{"formula": "CdSnSb2 (cadmium tin antimonide)", "sg": "R3m, no. 160", "case": "Se_Sb (next to 1 Cd and 3 Sn), 1/14 substitution", "xc": "PET-OMAD-S (machine-learned potential)", "substitution energy E_sub [eV]": -0.2}
{"formula": "ordered Ge0.5Si0.5O2", "sg": "Cmmm, no. 65", "case": "In_Ge, 1-in-4 doping, with +1.6% equibiaxial strain parallel to (001), a {001} plane of the underlying tetragonal lattice", "xc": "DFT (PBEsol)", "remark": "doubtful: it includes the strain energy of another functional's geometry", "substitution energy E_sub [eV]": 3.1}
{"formula": "CdAl2Te4", "sg": "I41/amd", "case": "Ag substituting for Cd, 1 in 4", "xc": "PW91", "remark": "doubtful: it includes the strain energy of another functional's geometry", "substitution energy E_sub [eV]": 0.9}
{"formula": "CaB3C3", "sg": "R3m, no. 160", "case": "Zr_Ca, 1/4 substitution", "xc": "DFT (PBEsol)", "substitution energy E_sub [eV]": -0.5}